Computed values

MACE-MPA-0 (machine-learned potential) gives neutral interstitial Li in AlIn5Sb6 in Pm (pure-element reservoirs, 24-atom supercell) a formation enthalpy of -0.22 eV.
PBEsol gives the (10-10) surface of ScRuGe in P-62m (17.8 Å film) a N(E) within ~0.2 eV of EF of 0.493 states/eV per atom.